Simulation summary

PBEsol run on fcc Cu, gallium-vacancy complex (Ga(Cu)–v(Cu)), most stable configuration on the diffusion path (remark: a rival form or path lies close; this method missed its lab check) finished: lowest eigenvalue of the elastic dipole tensor (positive for lattice expansion) = -1.7 eV, intermediate eigenvalue of the elastic dipole tensor (positive for lattice expansion) = -1.5 eV, P1 (elastic dipole principal values ordered P1 ≥ P2 ≥ P3, positive for dilatation of the crystal) = -1.2 eV
DD-r2SCAN run on CuAu-I ordered In0.5Ga0.5As (P-4m2, tetragonal), silicon–vacancy defect pair (Si(Ga)–v(In)), alloy with ordered site occupancies, energetically preferred defect structure taken separately for each charge (remark: not checked against measurements) finished: algebraically smallest eigenvalue of Pij, the elastic dipole tensor, in the 0 charge state (positive if the crystal expands) = -14.9 eV, middle principal value of the elastic dipole tensor Pij at q = 0 (positive = expands the crystal) = -12.7 eV, highest principal component of the elastic dipole tensor, P_max (charge state 0, positive for expansion of the host) = -5.4 eV
HSE06 run on zinc-blende InP (F-43m), vacancy of In next to a vacancy of P, in its lowest form at each charge finished: algebraically smallest eigenvalue of Pij, the elastic dipole tensor, in the 0 charge state (positive if the crystal expands) = -2.6 eV, middle principal value of the elastic dipole tensor Pij at q = 0 (positive = expands the crystal) = 0.4 eV, highest principal component of the elastic dipole tensor, P_max (charge state 0, positive for expansion of the host) = 0.4 eV
DD-r2SCAN run on cubic Sc2O3, missing oxygen atom, ground-state configuration in each charge state (remark: the supercell may bias an open shell's anisotropy; not checked against measurements) finished: lowest eigenvalue of the elastic dipole tensor in charge state +1, with the Fermi level at the VBM (positive for lattice expansion) = -0.8 eV, elastic dipole tensor, middle principal component, q = +1, EF at VBM, positive if the defect expands the lattice = 0.8 eV, highest principal component of the elastic dipole tensor, P_max (charge state +1, Fermi level at the valence band maximum, positive for expansion of the host) = 2.2 eV
r2SCAN run on monoclinic Ga2O3, nitrogen dopant on an oxygen site, ground-state configuration in each charge state (remark: not checked against measurements) finished: lowest eigenvalue of the elastic dipole tensor in charge state +1, with the Fermi level at the VBM (positive for lattice expansion) = -6.8 eV, elastic dipole tensor, middle principal component, q = +1, EF at VBM, positive if the defect expands the lattice = 5.4 eV, highest principal component of the elastic dipole tensor, P_max (charge state +1, Fermi level at the valence band maximum, positive for expansion of the host) = 9.5 eV
DD-r2SCAN run on monoclinic ZrO2 (P21/c, monoclinic), silicon–fluorine defect pair (Si(Zr)–F(i)), ground-state configuration in each charge state (remark: not checked against measurements) finished: lowest eigenvalue of the elastic dipole tensor in charge state -1, with the Fermi level at the VBM (positive for lattice expansion) = 13.8 eV, elastic dipole tensor, middle principal component, q = -1, EF at VBM, positive if the defect expands the lattice = 20.5 eV, highest principal component of the elastic dipole tensor, P_max (charge state -1, Fermi level at the valence band maximum, positive for expansion of the host) = 21.2 eV
DD-r2SCAN run on zincite (ZnO), ruthenium dopant on a zinc site, ground-state configuration in each charge state (remark: not checked against measurements) finished: lowest eigenvalue of the elastic dipole tensor in charge state +1, with the Fermi level at the VBM (positive for lattice expansion) = 7.1 eV, elastic dipole tensor, middle principal component, q = +1, EF at VBM, positive if the defect expands the lattice = 8.5 eV, highest principal component of the elastic dipole tensor, P_max (charge state +1, Fermi level at the valence band maximum, positive for expansion of the host) = 8.5 eV
DD-r2SCAN run on rutile GeO2, missing oxygen atom, ground-state configuration in each charge state (remark: not checked against measurements) finished: lowest eigenvalue of the elastic dipole tensor in charge state +2, with the Fermi level at the VBM (positive for lattice expansion) = -5.2 eV, elastic dipole tensor, middle principal component, q = +2, EF at VBM, positive if the defect expands the lattice = 7.9 eV, highest principal component of the elastic dipole tensor, P_max (charge state +2, Fermi level at the valence band maximum, positive for expansion of the host) = 14.2 eV